bare Cu(111) surface, reaction HfCp(NMe2)3 → Hf(C5H5)(NMe2)2* + NMe2* (HfCp(NMe2)3 = (cyclopentadienyl)tris(dimethylamido)hafnium) at a full inhibitor layer of butyltrihydroxysilane (bound by Si(nBu)(OH)3 → SiC4H11O3* + ½ H2; 5.4 per nm²), less one molecule per cell,, 1.48 nm² cell, gas at 10 Pa / transition-state theory on r²SCAN+rVV10 (remark: not checked against measurements; a surface atom is drawn up, over an unknown barrier; from a constrained structure, not a true saddle; the inhibitors move aside, over an unknown barrier; the reference layer relaxed to a lower form; with estimated vibrations) / log10 of the prefactor of the reaction from the adsorbed state in s⁻¹ (250 °C) 9.8 / log10 of the rate constant of the reaction from the adsorbed state in s⁻¹ (250 °C) -32.6
bare TiN(100), reaction C2H5S2* → C2H4 + HS* + S* at a full inhibitor layer of 1,2-ethanedithiol (bound by ethanedithiol → C2H5S2* + ½ H2; 3.4 per nm²), 1.78 nm² cell / transition-state theory on r²SCAN+rVV10 (remark: this method missed its lab check on layers' densities and losses; a structure isn't fully relaxed; other bonds change too; the products may lie far above their lowest places; the reference surface relaxed to a lower form; with estimated vibrations) / log10 of the reverse rate constant in s⁻¹ (250 °C) 0.5
bare Ru(0001) surface, reaction Ru(acac)2(CO)2 → Ru(acac)2(CO)* + CO* (Ru(acac)2(CO)2 = bis(acetylacetonato)dicarbonylruthenium) at a full inhibitor layer of butanethiol (bound by BuSH → C4H9S* + ½ H2; 5.7 per nm²), less one molecule per cell,, 1.57 nm² cell / rev-vdW-DF2//r²SCAN+rVV10 (remark: not checked against measurements; a higher saddle may lie on the way; from a constrained structure, not a true saddle; the inhibitors move aside, over an unknown barrier) / transition-state energy (relative to the separated reactants) 2.47 eV / activation barrier (from the adsorbed state) 3.15 eV / shift of the transition-state energy by the inhibitor (inhibited less uninhibited surface, each at its best site) 5.47 eV
amorphous Si3N4 with 4.3 NH2 and 4.3 NH per nm², reaction N-H* + NiCp2 → N-Ni(C5H5)* + CpH (NiCp2 = bis(cyclopentadienyl)nickel), 1.16 nm² cell / rev-vdW-DF2//r²SCAN+rVV10 (remark: r2SCAN+rVV10 missed its lab check on barriers; a lower path may exist; a spin crossing wasn't calculated; its edge-sharing tetrahedra may be unusually reactive; one patch of a glass that a learned potential made; the slab has a lower form) / activation barrier (from the adsorbed state) 1.14 eV / transition-state energy (relative to the separated reactants) 0.52 eV